Calculated properties

RbNa$_{3}$TiS$_{4}$ in P$\bar{4}$3m, No. 215 by HSE06 => mean atomic volume 33 Å³/atom